Calculated properties

C dangling bond (backed by three C, a C on a Si site of the top layer) with P in place of the C near the interface of SiO2 on the polar faces of 4H-SiC (model 4), 1.1 Å into the 4H-SiC from interface 1, the Si face, (0001), of 4H-SiC against SiO2 by TASK (remark: one site in one model; shallow levels aren't counted) -> equilibrium defect charge at E<sub>F</sub> − E<sub>V</sub> = 0, referenced to the 4H-SiC valence band 1 e, defect charge state with the Fermi level at the conduction band edge of 4H-SiC 0.00 e